{"formula": "MoSiC2", "sg": "P1", "case": "neutral Si vacancy (site 1 of 3), 24-atom cell", "xc": "HISS", "electronic DOS in a window of about ±0.4 eV centered on the Fermi energy [states/eV per atom]": 0.276}
{"formula": "Hf₃S₂Se₃Te", "sg": "#8", "case": "neutral Te on the S site (site 2 of 2), supercell of 27 atoms", "xc": "r2SCAN+D3(BJ)", "mean outward NN displacement Δr around the defect [Å]": 0.062, "maximum host-atom displacement [Å]": 0.064}
{"formula": "orthorhombic FeS₂", "case": "neutral Fe-site vacancy, supercell of 24 atoms, under iron-rich conditions", "xc": "DFT (PBEsol)", "energy of formation [eV]": 3.3}
{"formula": "Ag-Cu compound Ag₃Cu₇", "sg": "#99", "case": "(110) surface, 3.9 Å slab", "xc": "DFT-LDA", "work function [eV]": 5.1}
{"formula": "magnesium lanthanum arsenide Mg₂LaAs₂", "sg": "#164", "xc": "DFT (r2SCAN)", "electronic DOS in a window of about ±0.4 eV centered on the Fermi energy [states/eV per atom]": 0.349}
{"formula": "LaLiC₂O₆", "sg": "#15", "case": "neutral Li on the La site, supercell of 40 atoms", "xc": "PBEsol+D3(BJ)", "calculated largest gap near E_F [eV]": 4.084, "calculated ε(lowest unoccupied) − ε(highest occupied) [eV]": 0.000}
{"formula": "CdPb₅Se₃Te₃", "sg": "#1", "case": "neutral Cd on the Te site (next to 6 Pb), supercell of 24 atoms", "xc": "hybrid DFT (HSE06)", "calculated largest gap near E_F [eV]": 0.649, "calculated ε(lowest unoccupied) − ε(highest occupied) [eV]": 0.000}
{"formula": "magnesium gallium nitride Mg₄Ga₂N", "sg": "#141", "case": "(110) surface, 7.5 Å slab", "xc": "HSE12", "remark": "doubtful", "electronic DOS in a window of about ±0.2 eV centered on the Fermi energy [states/eV per atom]": 0.330}
{"formula": "Sr-Pd-Ag compound SrPdAg₄", "sg": "#216", "case": "neutral Pd on the Ag site, relative to the pure elements, supercell of 24 atoms", "xc": "SOGGA", "remark": "doubtful: it includes the strain energy of another functional's geometry", "energy of formation [eV]": -0.2}
{"formula": "(100)-oriented MnSr₂O₃F surface", "sg": "#129", "case": "9.5 Å slab", "xc": "DFT (PBEsol)", "remark": "not the ground state", "calculated bandgap energy [eV]": 0.0}
{"formula": "Fe3GeTe2", "sg": "P63/mmc", "case": "sheet, 2 layers", "xc": "rVV10", "cleaving energy [J m-2]": 0.5}
{"formula": "ZrS2IBr", "sg": "P-1", "xc": "HSE06+D3", "calculated bandgap energy [eV]": 2.2}
{"formula": "Cu2CdSiS4", "sg": "Pmn21", "case": "Pd substituting for Cd, 1 in 4", "xc": "PBEsol+DMFT", "max. long-lived d moment (PM state) [Bohr magnetons]": 0.089, "largest instantaneous d-shell magnetic moment [Bohr magnetons]": 0.536}
{"formula": "(010)-oriented HgBa₂O₂Br₂ surface", "sg": "#12", "case": "8.5 Å slab", "xc": "HISS+SOC", "IP [eV]": 6.5}
{"formula": "yttrium scandium indium nitride YSc₃In₂N₆", "sg": "#164", "case": "substitutional Ge impurity at the In site, 1-in-8 replacement", "xc": "DFT (r2SCAN)", "a-axis lattice constant [Å]": 3.271, "length of lattice vector c [Å]": 15.76, "mean dopant–neighbour distance over the 6 closest atoms [Å]": 2.166, "ΔV_atom/V_atom [%]": -1.197}
{"formula": "niobium tin telluride Nb₂SnTe₆", "sg": "#12", "xc": "r2SCAN+rVV10", "electronic DOS in a window of about ±0.4 eV centered on the Fermi energy [states/eV per atom]": 0.515, "Hill shear modulus [GPa]": 18.02, "aggregate Young's modulus Y (VRH) [GPa]": 45.59, "Poisson's ratio (Voigt–Reuss–Hill average)": 0.265}
{"formula": "Ta-Cr compound Ta₃Cr", "case": "slab cut parallel to the (110) plane, around 9 Å in thickness", "xc": "DFT (PBEsol)", "work function [eV]": 4.7}
{"formula": "W-Ni compound WNi₃", "sg": "#139", "case": "(100) surface, 3.5 Å slab", "xc": "DFT (PBEsol)", "work function [eV]": 5.1}
{"formula": "VSiTe", "sg": "#129", "case": "isolated sheet, number of layers: 1", "xc": "PET-MAD-S 1.6 (machine-learned potential)", "remark": "doubtful: it includes the strain energy of another functional's geometry", "formation energy from the elements [eV atom⁻¹]": -0.4}
{"formula": "cesium bismuth oxide CsBiO₂", "sg": "#15", "case": "neutral O-site vacancy, relative to the pure elements, supercell of 32 atoms", "xc": "SOGGA11", "remark": "doubtful: it includes the strain energy of another functional's geometry", "energy of formation [eV]": 2.9}
{"formula": "strontium platinum tin arsenide SrPt₂SnAs", "sg": "#11", "case": "(010) surface, 6.7 Å slab", "xc": "rMS-RPBEl", "electronic DOS in a window of about ±0.2 eV centered on the Fermi energy [states/eV per atom]": 0.584}
{"formula": "barium indium phosphide BaInP", "case": "slab cut parallel to the (100) plane, around 8 Å in thickness, indices relative to the ordered structure's axes, outermost Ba exchanged for Ca", "xc": "hybrid DFT (HSE06)", "calculated bandgap energy [eV]": 0.0}
{"formula": "Ni₂Hf₄AsP", "sg": "#2", "xc": "optB88-vdW", "remark": "doubtful: it includes the strain energy of another functional's geometry", "mixing energy relative to Hf₂NiP and Hf₂NiAs in the P21/m structure [meV/atom]": 3.156}
{"formula": "cobalt silicide Co₃Si", "sg": "#194", "case": "substitutional Al impurity at the Si site, 1-in-6 replacement", "xc": "r2SCAN-L", "remark": "doubtful: the cells may be in different spin or electronic states, so their differences needn't come from the stated change", "ΔE_sub [eV]": -0.1}
{"formula": "Sc2MnRh3", "sg": "Cmmm", "case": "(010) surface, 13.1 Å film", "xc": "DFT (PBEsol)", "work function [eV]": 4.1}
{"formula": "magnesium cobalt nickel nitride MgCoNi₂N", "sg": "#123", "xc": "DFT (r2SCAN)", "electronic DOS in a window of about ±0.4 eV centered on the Fermi energy [states/eV per atom]": 0.437, "spin polarization around the Fermi energy [%]": -33.25, "maximum site-projected spin moment [Bohr magnetons]": 1.502}
{"formula": "Hf₂TeSe₇", "sg": "#6", "xc": "DFT (PBEsol)", "average volume per atom [Å3/atom]": 24}
{"formula": "copper molybdenum oxide CuMoO₄", "sg": "#63", "xc": "hybrid DFT (HSE06)", "net spin moment [μ_B/atom]": 0.2}
{"formula": "vanadium sulfide VS", "sg": "#187", "case": "neutral B interstitial, supercell of 36 atoms, under sulfur-rich conditions", "xc": "r2SCAN-L", "remark": "doubtful: it includes the strain energy of another functional's geometry", "energy of formation [eV]": 4.2}
{"formula": "zirconium bismuth antimonide Zr₆BiSb", "sg": "#200", "xc": "DFT (r2SCAN)", "a-axis lattice constant [Å]": 5.651}
{"formula": "YGe3", "sg": "Cmcm", "case": "(100) surface, 6.0 Å film", "xc": "hybrid DFT (HSE06)", "remark": "doubtful: it includes the strain energy of another functional's geometry", "surface energy per unit area [J m-2]": 1.3}
{"formula": "strontium gold phosphide SrAuP", "sg": "#36", "xc": "DFT (r2SCAN)", "conduction-band effective mass [m₀]": 0.32}